compound	system	functional	remark	result
hydroxylated α-cristobalite SiO2(101) (single silanols, 4.9 OH/nm²)	N atom (in C6H17HfN2O; bonded to 2 C and Hf; one of 2 alike) of the adsorbed product of the step O-Hf(NEtMe)3* + H2O → O-Hf(NEtMe)2(OH)* + HNEtMe (earlier: Hf(NEtMe)4 binds at O-H and loses NEtMe as HNEtMe), adsorbed at a surface density of 0.61 × 10¹⁴ per cm²	r²SCAN on r²SCAN+rVV10 geometries	the product may have lower forms	Bader charge on N in the ground state -1.28 e; N Bader charge (core-hole state, incl. hole charge) -1.20 e; number of electrons gained by the adsorbate on core-hole formation from Bader analysis, which overestimates the charge transfer 0.11; spread of initial-state N 1s binding-energy shifts over like sites (maximum minus minimum) 0.22 eV
amorphous InGaZnO4 of low density (5.24 g/cm³)	O atom (bonded to 4 In at 2.06 to 2.64 Å), defect-free, quenched sample 3	DFT-r2SCAN	such values missed their lab check; a learned potential made the glass	¹⁷O quadrupolar coupling constant C_Q 2.58 MHz; EFG asymmetry parameter η 0.84